SCAN+rVV10 run on Ti2CO (I4_1/amd, #141), (110) slab, 7.5-Å-thick slab (remark: doubtful: it includes the strain energy of another functional's geometry) finished: surface energy = 3.12 J/m2
N12-SX run on BaMgAsF (P4/nmm, #129), (100) slab, 8.7-Å-thick slab finished: computed band gap = 1.92 eV
DFT (PBEsol) run on ilmenite-type ZnTiO3 (R-3, #148), cobalt-on-zinc substitution, 1 out of 8 finished: computed gap between filled and empty levels = 0.339 eV
DFT-LDA run on Hf2Ir (I4/mmm, #139) finished: density of states within about 0.2 eV of the Fermi level = 0.626 states/eV per atom, mean Fermi velocity = 3.994 10⁵ m/s
PET-OMat-S+D3(BJ) (machine-learned potential) run on In7AlP8 (Fmm2), neutral In vacancy (site 2 of 3), 32-atom cell, from the pure elements finished: defect formation energy = 4.26 eV
PBEsol+D3(BJ) run on In4AlAs5 (Cm), neutral Al-on-In antisite (site 1 of 2), 30-atom cell finished: computed gap between filled and empty levels = 0.180 eV
TASK run on Al8SiCN4S2 (Amm2, #38) finished: computed band gap = 0.00 eV
SOGGA run on Sr2ScO3F (P4/nmm, #129), (100) slab, 6.0-Å-thick slab finished: computed smallest direct gap = 2.754 eV
r2SCAN+SOC run on Ta4NbW5 (P4/mmm, #123), (101) slab, 9.4-Å-thick slab finished: work function = 3.97 eV
r2SCAN meta-GGA run on SrMg2Zn2 (I4/mmm), (100) surface, 6.6 Å film finished: surface energy = 0.80 J/m2
LDA (VWN) run on SnMoS3Se (C2/m, #12) finished: density of states within about 0.4 eV of the Fermi level = 0.500 states/eV per atom
HSE06 hybrid DFT run on SrFeO6I (P312, #149), (11-20) slab, 5.2-Å-thick slab (remark: not the ground state) finished: computed band gap = 2.11 eV
PET-OMat-S+D3(BJ) (machine-learned potential) run on In4Al3As2Sb5 (Cm, #8), lead-on-indium substitution (site 3 of 4), 1 out of 12 finished: substitution energy = 0.80 eV
WC run on La3Pt2AuIn3 (P-62m) finished: density of states within about 0.4 eV of the Fermi level = 0.608 states/eV per atom
r2SCAN meta-GGA run on B3NPAs (Cm), (010) surface, 4.4 Å film finished: mean distance to the nearest neighbour = 1.667 Å, distance between the film's outermost nuclei = 3.696 Å, shortest distance between two atoms = 1.409 Å
DFT (PBEsol) run on FePt5Zn4 (P4/mmm, #123) finished: computed band gap = 0.00 eV
EV93 run on CsMgTlTe2 (C2/m, #12) finished: mean electron mass = 0.67 m_e
PBEsol+DMFT run on HfNiAuAl (P-3m1) finished: largest lasting moment of a d shell in the paramagnet = 0.055 μB, largest instantaneous moment of a d shell = 1.021 μB, mass enhancement of the quasiparticles = 1.086
r2SCAN+rVV10 run on 15R-SiC, silver-on-silicon substitution (site 2 of 5), 1 out of 20 finished: net spin moment of the cell = 1 μB, largest spin moment on one atom = 0.171 μB
EV93 run on B20 RuGe, tellurium-on-germanium substitution, 1 out of 16 finished: computed gap between filled and empty levels = 0.000 eV
MVS run on FeAl5 (I4/mcm, #140), mercury-on-aluminum substitution (2-fold site), 1 out of 40 finished: density of states within about 0.4 eV of the Fermi level = 0.539 states/eV per atom
r2SCAN meta-GGA run on Ba2Y2O5 (C2/m, #12) finished: mean electron mass = 0.71 m_e
DFT (PBEsol) run on CdSiSb2, (110) slab, approximately 9 Å thick, indexed in the ordered unit cell, with P on the outermost Sb sites finished: ionization energy = 4.96 eV
optB86b-vdW run on MnFeSi2 (Fm-3m, #225), copper-on-manganese substitution, 1 out of 8 (remark: doubtful: it includes the strain energy of another functional's geometry) finished: substitution energy = 1.06 eV